Calculated properties

LiNiF₄ [Cmmm]; LDA (remark: without LO-TO splitting); top zone-centre optical mode: 644 cm^-1